Computed values

Crystal & Symmetry & Case & Method & Remark & Formation enthalpy [eV per atom] \\
\hline
tetragonal Ge1 Mo1 Si1 & #107 & - & MACE-MPA-0 (machine-learned potential) & - & -0.3 \\
tetragonal K1 O6 Sc1 Ta1 Y1 & #99 & - & LDA & doubtful: it includes the strain energy of another functional's geometry & -3.5 \\
tetragonal In1 La1 O4 Sr1 & #107 & - & SevenNet-0 (machine-learned potential) & - & -2.5 \\
VTaSi4 & C2/m & - & SCAN & doubtful: it includes the strain energy of another functional's geometry & -0.3 \\
tetragonal cesium lead tribromide & #140 & - & PBE & - & -1.4 \\
orthorhombic Cu3 O4 Zn1 & #65 & - & MACE-MPA-0 (machine-learned potential) & - & -0.7 \\
TiIrNi2Si8 & Cmmm & - & PBE & doubtful: it includes the strain energy of another functional's geometry & -0.3 \\
trigonal Al1 As1 In1 P1 & #156 & - & PBE+rVV10L & doubtful: it includes the strain energy of another functional's geometry & -0.3 \\
trigonal Al1 B1 N2 & #156 & - & MACE-MPA-0 (machine-learned potential) & - & -1.0 \\
orthorhombic Ba1 Nb1 O6 Sr1 Zr1 & #47 & - & PBEsol & - & -3.1 \\
Ag2SeBr6 & Fm-3m & - & r2SCAN & - & -0.2 \\
Sc2Ge3Te6 & R3m & - & rev-vdW-DF2 & - & -0.6 \\
HfV4N5 & I4/m & - & PET-OMat-S (machine-learned potential) & - & -1.2 \\
orthorhombic Ba2 Hf3 O9 Sr1 & #65 & - & vdW-DF-cx & doubtful: it includes the strain energy of another functional's geometry & -3.7 \\
Mo1 Re1 S4 & - & 2D form & PW91 & - & -0.6 \\
cubic Fe1 Ni2 Te4 & #227 & - & PBEsol & - & -0.1 \\